initial complex of BHBr2 with AlH3 on the gas-phase ligand-exchange pathway to BH2Br + AlH2Br, spin multiplicity 1 / ωB97X-D3(BJ) / distance between the Al and Br atoms that become bonded in the reaction 3.60 Å / Al-Br Mayer bond order (bond formed by the reaction) 0.04